At the DFT-PBEsol level, In_{Cu} in silver copper aluminum selenide (Ag2CuAlSe4) (I-4) (site fraction 1/4) shows a lattice constant a of 5.818 Å, a lattice constant c of 11.21 Å, a mean distance from the doped site to its 4 nearest neighbours of 2.596 Å and a change in volume per atom of 2.518 %.
At the DFT-r2SCAN level, Ga2Al5GeSb8 (C2) (middle pair) shows a lattice constant a of 8.758 Å, a lattice constant b of 24.68 Å, a lattice constant c of 8.779 Å and a shortest distance between the two Ge atoms of 6.207 Å.
According to DFT-PBEsol, intermetallic Sc3TiNi4 (Fmmm) has a lattice constant a of 6.185 Å, a lattice constant b of 6.201 Å, a lattice constant c of 12.28 Å, a density of 5.887 g/cm³, a mean distance to the nearest neighbour of 2.639 Å and a mean distance from Ni to its 14 nearest neighbours of 2.852 Å.
At the DFT-r2SCAN level, intermetallic Y3AuZn2 (P-3m1) shows a lattice constant a of 5.049 Å and a lattice constant c of 6.191 Å.
According to DFT-r2SCAN, strontium nickel germanide (Sr3Ni4Ge4) (I-43m) has a lattice constant a of 7.489 Å.
According to DFT-HSE06, Na_{Cu} in 2H-copper aluminum oxide (5.56% Na doping) has a lattice constant a of 2.858 Å, a lattice constant c of 11.33 Å, a mean distance from the doped site to its 2 nearest neighbours of 2.019 Å and a change in volume per atom of 0.595 %.
According to DFT-r2SCAN, Co substituting for Cu in Hf2CuGa (Fm-3m) (25% Co) (remark: doubtful: the run may have ended in a false, metastable or unconverged electronic or spin state) has a lattice constant a of 6.518 Å, a mean distance from the doped site to its 8 nearest neighbours of 2.778 Å and a change in volume per atom of 0.050 %.
At the DFT-HSE06 level, 21R-silicon carbide (R3m) shows a lattice constant a of 3.074 Å and a lattice constant c of 52.77 Å. In experiments on it, a = 3.08, c = 52.89 Å (21R).
According to DFT-r2SCAN, Sn_{Sb} in radium calcium antimonide (RaCa2Sb2) (P-3m1) (site fraction 1/12) has a lattice constant a of 5.243 Å, a lattice constant c of 8.559 Å, a mean distance from the doped site to its 4 nearest neighbours of 3.211 Å and a change in volume per atom of 0.351 %.
According to DFT-r2SCAN, SrAl3Si (I4mm) has a lattice constant a of 4.485 Å and a lattice constant c of 10.56 Å.
According to DFT-HSE06, Ge substituting for P in Pb3Mn3P2TeO14 (P321) (1 in 4) (remark: not the ground state) has a lattice constant a of 8.611 Å, a lattice constant c of 5.307 Å, a mean distance from the doped site to its 4 nearest neighbours of 1.755 Å and a change in volume per atom of -0.199 %.
According to DFT-r2SCAN, Cr_{Au} in delta-AuSn (site fraction 1/16) has a lattice constant a of 4.349 Å, a lattice constant c of 5.582 Å, a mean distance from the doped site to its 8 nearest neighbours of 2.833 Å and a change in volume per atom of -0.604 %.
At the DFT-r2SCAN level, O_{P} (site 1 of 2) in La4P3F (Cmmm) (site fraction 1/12) shows a lattice constant a of 8.412 Å, a lattice constant b of 11.64 Å, a lattice constant c of 4.177 Å, a mean distance from the doped site to its 6 nearest neighbours of 2.711 Å and a change in volume per atom of -1.040 %.
According to DFT-r2SCAN, In2Al3As4Sb (I-4m2) has a lattice constant a of 4.200 Å and a lattice constant c of 29.78 Å.
At the DFT-r2SCAN level, Ta substituting for Nb in NbMo7 (R-3m) (1 in 4) shows a lattice constant a of 8.954 Å, a lattice constant c of 10.98 Å, a mean distance from the doped site to its 8 nearest neighbours of 2.760 Å and a change in volume per atom of 0.006 %.
At the DFT-r2SCAN level, Ga6AlPAs6 (R3m) shows a lattice constant a of 3.987 Å and a lattice constant c of 68.39 Å.